## Ca2MgAu3 [P-3m1]
r²SCAN results
average atomic basin volume of calcium from Bader analysis: 13.0 Å3
average atomic basin volume of magnesium from Bader analysis: 7.2 Å3
average atomic basin volume of gold from Bader analysis: 32.3 Å3

## BaZnGa6 [P4/mmm, No. 123]
r²SCAN results
average atomic basin volume of barium from Bader analysis: 25.7 Å3
average atomic basin volume of zinc from Bader analysis: 16.3 Å3
average atomic basin volume of gallium from Bader analysis: 20.4 Å3

## C8H6EuNO8 [P-1, No. 2]
r²SCAN+rVV10 results
average atomic basin volume of nitrogen from Bader analysis: 9.5 Å3
average atomic basin volume of hydrogen from Bader analysis: 4.1 Å3
average atomic basin volume of europium from Bader analysis: 14.8 Å3
average atomic basin volume of carbon from Bader analysis: 8.6 Å3
average atomic basin volume of oxygen from Bader analysis: 15.8 Å3

## NiCO3 [R-3c]
r²SCAN+U shifted to the HSE06 gap results
index of refraction at 589 nm for light polarized perpendicular to the c-axis: 1.92
nc(589 nm): 1.69
experimental value: refractive index = 1.93 (calcite type, at 589 nm, in the basal plane), refractive index = 1.721 (calcite type, at 589 nm, along c)